| Crystal | System | Functional | Remark | Work of cleavage in Ir, interfacial layer retained at the interface [J/m2] |
|---|---|---|---|---|
| coincidence interface of Ir(111) with N-terminated TiN(111) | 16:13 coincidence cell, rotation angle 13.9°, TiN strained by 0.8% and 0.8% | DFT-r2SCAN | not checked against measurements; an idealized interface | 4.74 |